AuAg in R-3m, neutral vacancy on the silver sublattice, Au-rich case, periodic cell with 32 atoms / LDA (remark: doubtful: it includes the strain energy of another functional's geometry) / formation energy: 1.75 eV